Computed values

| Crystal | Symmetry | Case | Theory | Distance between Cr and its closest neighboring atom at the core, charge -1 [Å] | Löwdin Q(Cr), core site, charge state -1 [e] | Hirshfeld μ(Cr), core site, charge state -1 [μ_B] | Separation between the most favourable binding site and the centre of the dislocation core in charge state -1 [Å] | ΔV/V (Voronoi) of its most favorable site in the clean core (q = -1) [%] |
|---|---|---|---|---|---|---|---|---|
| AlN | No. 186 | Cr substituting for Al at a c-type threading screw dislocation (TSD), pure screw, b = [0001] along its own line, minimum-energy core found, single defect in a cell 10.0 Å long along the line | DFT-r2SCAN | 2.08 | 1.21 | 3.48 | 1.7 | 18.8 |